First-principles data

r2SCAN run on calcium cobalt iridium germanide (Ca2CoIr3Ge4) (P-4m2) finished: resistivity times mean free path along worst axis = 55.0 ×10⁻¹⁶ Ω m²
HSE06 run on cesium lead chromium chloride (CsPbCrCl6) (P312) finished: calculated least direct gap = 3.48 eV, calculated band gap with spin-orbit coupling = 3.42 eV